Calculated properties

Crystal; Space group; Theory; R2SCAN gap without the coupling [eV]
CsAcZnO3; P2_1/m, No. 11; r²SCAN; 2.61